First-principles data

Q: What does r²SCAN+rVV10 give for Lu7Ni2Te2 in #44?
A: The maximum Drude plasma frequency is 3.51 eV and the ratio of the largest to the intermediate principal plasma frequency is 3.1.

Task: estimate the r²SCAN+rVV10 result for Ni2TaTe3 in #11.
Answer: maximum Drude plasma frequency 3.02 eV and ratio of the largest to the intermediate principal plasma frequency 2.4

Q: What does r²SCAN+rVV10 give for NaGe2Si4 in Cmcm?
A: The maximum Drude plasma frequency is 5.84 eV and the ratio of the largest to the intermediate principal plasma frequency is 2.1.

Task: estimate the r²SCAN+rVV10 result for ScIr3B4 in #176.
Answer: maximum Drude plasma frequency 2.29 eV and ratio of the largest to the intermediate principal plasma frequency 1.3